DFT (r2SCAN) gives Mn3Pt2 (P4/mmm, no. 123) (+2% uniaxial strain parallel to [100]) (remark: not the ground state) a magnetic moment of 2.59 μ_B/atom.
DFT (r2SCAN) gives Co2ZnSn (Fm-3m) (+2.4% biaxial strain in the (110) plane) a magnetic moment of 0.34 μ_B/atom.
rVV10 predicts that VSnS2Se2 (P-3m1, no. 164) has a magnetic moment of 0.17 μ_B/atom.
DFT (r2SCAN) gives MnAgZnIn (P4mm, no. 99) a magnetic moment of 0.89 μ_B/atom.
hybrid DFT (HSE06) gives SrHfCoAs2 (I-4m2, no. 119) a magnetic moment of 0.29 μ_B/atom.
hybrid DFT (HSE06) gives Ba2Cu2CoO2S2 (I4/mmm) a magnetic moment of 0.30 μ_B/atom.
HISS gives MnRu2Bi (Fm-3m, no. 225) (using the MnRu2Sb cell parameters) a magnetic moment of 1.09 μ_B/atom.
r²SCAN+rVV10 predicts that FeTaO4 (I-4m2, no. 119) (-2.4% biaxial strain parallel to (001)) has a magnetic moment of 0.00 μ_B/atom.
HISS predicts that MnSiO3 (R-3, no. 148) (+1.6% biaxial strain parallel to (0001)) has a magnetic moment of 0.00 μ_B/atom.
r²SCAN+rVV10 gives ScFe4Au (F-43m, no. 216) a magnetic moment of 1.59 μ_B/atom.
PBEsol+U gives EuIrCuZn (R3m) a magnetic moment of 1.77 μ_B/atom.
PBEsol+SOC gives CaMnF6 (R-3m) (on the lattice of SrMnF6) a magnetic moment of 0.37 μ_B/atom.